Computed values

compound & symmetry & case & method & Drude plasma frequency [eV] \\
\hline
tetragonal barium strontium niobium oxide BaSrNb2O6 & P4/mmm, tetragonal & - & r2SCAN, from the optical spectrum & 4.73 \\
cubic intermetallic Mg2PdAg & Fm-3m, cubic & wavelength: 633, thickness: 10 & PBEsol, from the optical spectrum & 8.16 \\
BaPd2Sn2 & P4/nmm & wavelength: 532, thickness: 10 & PBEsol, from the optical spectrum & 4.35 \\
tetragonal lithium strontium bismuth telluride LiSrBiTe & P4/nmm, tetragonal & - & r2SCAN+rVV10, from the optical spectrum & 4.72 \\
hexagonal intermetallic Li5Hg3 & P63/mcm, hexagonal & wavelength: 633, thickness: 10 & PBEsol, from the optical spectrum & 5.23 \\
trigonal barium magnesium iridium hydride BaMg2IrH8 & P-3m1, trigonal & - & r2SCAN+rVV10, from the optical spectrum & 3.20 \\
trigonal Lu3ScS2Br4 & P3m1, trigonal & - & r2SCAN+rVV10, from the optical spectrum & 2.44 \\
HfAu2 & I4/mmm & - & r2SCAN, from the optical spectrum & 3.33 \\
orthorhombic silver oxide Ag3O2 & Immm, orthorhombic & wavelength: 633, thickness: 10 & PBEsol, from the optical spectrum & 3.03 \\
TiP-type ZrAs & - & - & r2SCAN+rVV10, from the optical spectrum & 2.99 \\
cubic intermetallic Ba4PdHg3 & Im-3m, cubic & - & r2SCAN+rVV10, from the optical spectrum & 4.42 \\
tetragonal intermetallic LiMgIn & I4mm, tetragonal & - & r2SCAN, from the optical spectrum & 6.44 \\
tetragonal Th2SbAsN2 & P-4m2, tetragonal & - & r2SCAN+rVV10, from the optical spectrum & 4.49 \\
trigonal HfTiCCl2 & P-3m1, trigonal & - & r2SCAN+rVV10, from the optical spectrum & 2.75 \\
K5Sb4 & C2/m & - & r2SCAN+rVV10, from the optical spectrum & 1.21 \\
rhombohedral tin antimonide SnSb & R3m, rhombohedral & - & r2SCAN+rVV10, from the optical spectrum & 6.93 \\
trigonal NbSbSeS & P3m1, trigonal & wavelength: 633, thickness: 10 & r2SCAN, from the optical spectrum & 5.10 \\
cubic intermetallic LuYRh4 & F-43m, cubic & - & r2SCAN+rVV10, from the optical spectrum & 3.71 \\
orthorhombic Y2AsPo5 & Amm2, orthorhombic & - & r2SCAN+rVV10, from the optical spectrum & 5.07 \\
tetragonal intermetallic KCu2Hg4 & P4/mmm, tetragonal & - & r2SCAN+rVV10, from the optical spectrum & 6.76 \\
trigonal intermetallic Cs2PdAu & P-3m1, trigonal & - & r2SCAN+rVV10, from the optical spectrum & 3.02 \\
SrHg2Sn2 & C2/m & - & r2SCAN, from the optical spectrum & 2.86 \\
ScHf2Ti5N8 & I4/mmm & wavelength: 633, thickness: 10 & PBEsol, from the optical spectrum & 6.38 \\
orthorhombic silver strontium oxide AgSrO2 & Cmcm, orthorhombic & - & r2SCAN+rVV10, from the optical spectrum & 3.40 \\
cubic lithium nickel silicide Li2NiSi & F-43m, cubic & - & r2SCAN, from the optical spectrum & 7.05 \\
LiIn3 & Pm-3m & - & r2SCAN+rVV10, from the optical spectrum & 9.03 \\
cubic intermetallic LiHfCu4 & F-43m, cubic & - & r2SCAN, from the optical spectrum & 4.37 \\
rhombohedral Rb2C6H & R-3m, rhombohedral & - & r2SCAN+rVV10, from the optical spectrum & 3.88 \\
orthorhombic scandium aluminum boride ScAlB4 & Pbam, orthorhombic & - & r2SCAN, from the optical spectrum & 4.10 \\
hexagonal intermetallic YAgSn & P63mc, hexagonal & - & r2SCAN, from the optical spectrum & 1.81 \\
orthorhombic magnesium tungsten boride MgWB4 & Cmmm, orthorhombic & - & r2SCAN, from the optical spectrum & 1.85 \\
tetragonal intermetallic Li2CaMg2Cd5 & P4/mmm, tetragonal & - & r2SCAN, from the optical spectrum & 6.53 \\